DFT results

[r2SCAN meta-GGA] O vacancy with added H near the amorphous ZrO₂/amorphous SiO₂ interface, 0.3 Å deep in a-ZrO₂, measured from interface 1 (remark: one site in one model; the passivant doesn't stay bonded at the defect; this method missed its lab check): O–H separation at charge state +3 = 0.977 angstrom, harmonic O-H stretch frequency at charge +3 = 3495 cm^-1, anharmonically corrected O-H stretching frequency, q = +3 = 3248 cm^-1, O-D stretch frequency in the harmonic approximation, charge state +3 = 2545 cm^-1, O-D stretch frequency including anharmonicity, defect charge +3 = 2414 cm^-1
[r²SCAN+rVV10] Si(100)-(2×1), with one OH and one H on each dimer, and every OH on the same side of the row, O atom (in a molecule with no bond to the surface; bonded to H and S; donating an H bond to O) of intact adsorbed MeSO3H, coverage 0.85 per nm² (remark: the surface is metastable, as it has a lower form; at best metastable, as a reacted form is lower): length of the O–H bond = 1.05 angstrom, length of the O–S bond = 1.54 angstrom, H-to-acceptor separation in the H bond donated to oxygen = 1.45 angstrom, vertical distance above the highest heavy atom of the adsorbate-free surface = 2.1 angstrom
[HSE06 hybrid DFT] hydrogen interstitial (H_i) in amorphous In-La oxide with In:La = 5:1, site-averaged (remark: a learned potential made the glass; not checked against measurements; the RPA puts such levels lower in energy; some of its traps are shallow in r2SCAN, and may ionise in a larger cell): transition level ε(+/−) measured down from the CBM = -0.63 eV, +1/-1 defect level depth below the conduction band edge (positive = below E_C), after any hop to a lower-energy site in each charge state = -0.64 eV
[r²SCAN + Landauer transport] Si at the symmetric Σ5 (310)[001] tilt GB in W (bcc), interstitial solute, areal density 6.3 nm⁻² (remark: this method missed its lab check on pure metals' clean boundaries; the solute changed the boundary's structure; may not be converged): change in specific resistance relative to the clean grain boundary = 0.51 fΩ m², specific resistance (resistance × area) = 1.64 fΩ m², average electron reflection coefficient = 58.8 %, Landauer conductance per unit area = 0.3584 ×10¹⁵ S/m²
[HSE06 on r²SCAN+rVV10 geometries] Be/Hf co-substituted wurtzite AlN with cation-site fractions of 25% Be and 25% Hf, stress-free, one Al₂₄Be₁₂Hf₁₂N₄₈ SQS, homogeneous ferroelectric reversal along the path through the layered-hexagonal nonpolar reference: calculated VBM–CBM gap (at the transition state) = 1.63 eV
[HSE06 hybrid DFT] orthorhombic N2 O1 Si2 (Cmc2₁, No. 36), complex formed by a B dopant on a Si site and a B dopant on a Si site (B_Si–B_Si), charge -1, spin 1/2, about C1 symmetry, nucleus: B with 1 O at 1.47 Å and 3 N at 1.55 to 1.69 Å, part of the defect, 1.69 Å from the atom with the most spin (remark: in a test radical the isotropic part was over 25% off the all-electron value): isotropic hyperfine parameter a for ¹¹B = -16.4 MHz, axial part b of the boron-11 hyperfine tensor (where A∥ = a + 2b) = 2.03 MHz
[r²SCAN+rVV10] m-HfO₂(1̄11) chlorinated to 9.2 Cl per nm², ligand transfer Cl* + Ga(CH3)3 → CH3* + GaCl(CH3)2, which hands CH3 to a top Hf atom (originally bonded to 4 O and 3 Cl), 1.31 nm^2 surface supercell (remark: this method missed its lab check on barriers; a lower path may exist; includes the strain of a crowded layer; the saddle may be that of another motion): activation barrier relative to the adsorbed state = 1.50 eV, E_TS relative to the separated reactants = 1.00 eV, overall activation barrier including product desorption (maximum energy increase from any state to a subsequent one) = 1.50 eV
[DFT (PBEsol)] zinc-blende AlAs (F4̄3m, No. 216), S interstitial (Sᵢ), lowest-energy state along the hop path (remark: not checked against measurements): minimum principal component of the elastic dipole tensor for q = 0 (positive = expansive) = 3.2 eV, intermediate eigenvalue of the elastic dipole tensor in charge state 0 (positive for lattice expansion) = 6.9 eV, largest principal value of the elastic dipole tensor in charge state 0 (positive for lattice expansion) = 15.2 eV
[DFT-LDA] magnesium and hafnium co-doped GaN, hexagonal BN-like polymorph with planarity enforced, 16.7% and 16.7% of cation sites respectively, wz (0001) in-plane lattice, ε_∥ = 0%, 1 SQS, Ga₃₂Mg₈Hf₈N₄₈ (remark: not checked against measurements): cell length a = 3.252 angstrom, lattice constant c = 4.827 angstrom
[r²SCAN+rVV10] beryllium and hafnium co-doped AlN, hexagonal BN-like polymorph with planarity enforced, 8.33% and 8.33% of cation sites respectively, unstressed, disorder represented by a single Al₄₀Be₄Hf₄N₄₈ quasirandom cell: mean Bader charge on Al atoms = 2.52 e, mean Bader charge on Be atoms = 1.75 e, mean Bader charge on Hf atoms = 2.35 e, mean Bader charge on N atoms = -2.44 e
[r2SCAN meta-GGA] amorphous Ga-Zn mixed oxide with a molar Ga-to-Zn ratio of 1:2, O atom (bonded to 2 Ga and 2 Zn; 2.92 Å from the defect) at an O vacancy holding one H (charge +1; as H on metal; the missing O was bonded to 1 Ga and 2 Zn; nearest metals Ga at 1.7 Å, Zn at 1.9 Å, Zn at 3.3 Å, Zn at 3.3 Å and Ga at 3.3 Å) (remark: such values missed their lab check; a learned potential made the glass): C_Q(¹⁷O) = -5.08 MHz, asymmetry η_Q of the quadrupole coupling tensor = 0.66
[HSE06 hybrid DFT] Sn on In's site with added F near the interface of amorphous HfO2 on amorphous In2O3, 6.6 Å into the amorphous In2O3 from interface 1 (remark: one site in one model; the passivant doesn't stay bonded at the defect): net spin moment of the cell at charge +2 = 0.00 Bohr magnetons
[r²SCAN+rVV10] rock salt GaN with Li on 12.5% of the cation sites and Ti on 25% of the cation sites, stress-free, one quasi-random Ga30Ti12Li6N48 cell: volume/cation = 18.87 Å^3
[r²SCAN+rVV10] Ca/Sn co-substituted wurtzite GaN with cation-site fractions of 4.17% Ca and 4.17% Sn, unstressed, disorder represented by a single Ga₄₄Ca₂Sn₂N₄₈ quasirandom cell: mean Bader charge on Ga atoms = 1.66 e, mean Bader charge on Ca atoms = 1.44 e, mean Bader charge on Sn atoms = 2.04 e, mean Bader charge on N atoms = -1.67 e
[HSE06 hybrid DFT] wurtzite GaN (P63mc), Cr on Ga's site, charge -1, spin 2, about C3v symmetry, nucleus: Cr with 4 N at 2.02 to 2.10 Å, part of the defect and with the most spin (remark: transition-metal guests' couplings missed their lab check; the orbital term is left out, and may be large): ⁵³Cr principal hyperfine coupling constant (smallest in magnitude) = 15.5 MHz, intermediate-magnitude principal value of the ⁵³Cr hyperfine tensor = 15.5 MHz, strongest principal component of the chromium-53 hyperfine interaction = 35.5 MHz, core contribution to the hyperfine constant A_iso(⁵³Cr) = 49.0 MHz
[r2SCAN meta-GGA] amorphous In-Ga-Zn-O (In:Ga:Zn = 4:1:1), In atom (bonded to 6 O at 2.08 to 2.30 Å), sample 7, generated by quenching, no defect introduced (remark: such values missed their lab check, which had only other elements; a learned potential made the glass): C_Q (e²qQ/h) of ¹¹⁵In = 136 MHz, asymmetry η_Q of the quadrupole coupling tensor = 0.16
[r²SCAN ΔSCF] zinc-blende CdTe (F4̄3m, No. 216), Hf dopant on a Cd site (Hf_Cd), charge +2, atom: Cd with 4 Te at 2.81 to 2.98 Å, 4.7 Å from the defect (remark: such values missed their lab check, which had only other elements): E_B(Cd 3d) − E_B(Cd 3d, perfect crystal) = 0.57 eV, initial-state Cd 3d binding-energy shift with respect to the pristine crystal = 0.58 eV, core-hole screening component of the cadmium 3d XPS chemical shift vs. the defect-free crystal = -0.01 eV
[r2SCAN meta-GGA] amorphous In-Ga-Zn oxide (In:Ga:Zn = 5:1:3), Zn atom (bonded to 4 O at 1.90 to 2.01 Å), defect-free, quenched sample 5 (remark: such values missed their lab check; a learned potential made the glass): C_Q(⁶⁷Zn) = -16.3 MHz, asymmetry η_Q of the quadrupole coupling tensor = 0.65
[r2SCAN meta-GGA] amorphous Ga-Zn mixed oxide with a molar Ga-to-Zn ratio of 2:1, O atom (bonded to 2 Ga and 1 Zn at 1.86 to 2.09 Å), sample 8, generated by quenching, no defect introduced (remark: such values missed their lab check; a learned potential made the glass): C_Q(¹⁷O) = 5.63 MHz, asymmetry η_Q of the quadrupole coupling tensor = 0.79
[PBE0-D4//rev-vdW-DF2] sublimation Ba2(C9H19N4)4(s) → Ba2(C9H19N4)4(g) (C9H19N4 has SMILES CC(=CC(C)=NN(C)C)[N-]N(C)C), molecular crystal, space group P1̄, Z = 1 in the primitive cell (remark: the same calculation in rev-vdW-DF2 missed its lab check on differences between like compounds): energy of sublimation in the static-lattice approximation = 185.0 kJ/mol, ΔH_sub(298 K) = 181.6 kJ/mol, DFT-D4 dispersion term in the electronic sublimation energy = 217.3 kJ/mol
[r²SCAN + one-dimensional multiphonon theory with HSE06 coupling] anatase TiO2 (I41/amd), vanadium (V, which isn't a vacancy) on Ti's site, net spin 1 μB at charge +2 and 0 μB at charge +1 (remark: the same atoms are lower as another defect; one charge would lose its carrier to a band; the host also self-traps holes; from an extrapolated curve; such values missed their lab check badly, and real capture can be far faster): hole capture cross-section σ_p at 300 K via direct multiphonon emission, defect charge q = +1 before capture = 8e-19 cm²
[harmonic transition-state theory on rev-vdW-DF2] Al(CH₃CH(CH₂)CH₃)2Cl* → Al(CH₃CH(CH₂)CH₃)Cl* + CH₃CH(CH₂)CH₃* on the Al-terminated NiAl(100) surface (remark: this method missed its lab check on barriers): log10 of the forward rate constant in s⁻¹ at 200 °C = 8.2, log10 of the forward rate constant in s⁻¹ at 300 °C = 9.0, log10 of the forward rate constant in s⁻¹ at 400 °C = 9.5, 300 °C reverse rate constant per site at unit coverages, log10(k/s⁻¹) = 4.2, log10 of the reactive sticking coefficient at 300 °C = 0.0
[rev-vdW-DF2] amorphous SiO₂ surface model (OH coverage = 4.1 nm⁻²), band of the O-H stretch of weakly hydrogen-bonded OH bonded to Si (one mode per cell) at the reacting site before the step O-H* + (O)2MoCl3* → (O)3MoCl2* + HCl (earlier: MoCl5 binds at O-H and loses Cl as HCl, then the grafted group loses Cl as HCl to another O-H), supercell cross-section 1.5 nm² (remark: such values missed their lab check in r2SCAN+rVV10; one small patch, and a learned potential made the glass): harmonic normal-mode frequency = 3647 cm^-1
[PW6B95-D3(BJ)//ωB97X-D3(BJ)] reactant complex of the gas-phase protolysis MoH2(EtCp)2 + CH3OH → MoH(CH3O)(EtCp)2 + H2, calculated as a singlet (remark: not checked against measurements): ΔH(298 K) relative to separated reactants = -29.0 kJ/mol